Calculated properties

With DFT (r2SCAN), we obtain for AlFeGe2 [#166] a volume of 19.3 Å³ per atom.

Calculations on Sc4Ba3O9 [#148] with hybrid DFT (HSE06) yield a calculated least direct gap of 5.37 eV, a density of 5.33 g/cm³ and an energy above competing phases of -10 meV/atom.

With r2SCAN+rVV10, we obtain for YAl3Se6 [P-1] an energy of formation of -1.27 eV per atom.

With r2SCAN+rVV10, we obtain for the (110) surface of SrPt3Se4 [Pm-3n] (remark: perhaps lowered by a distortion) a surface energy of 0.84 J/m².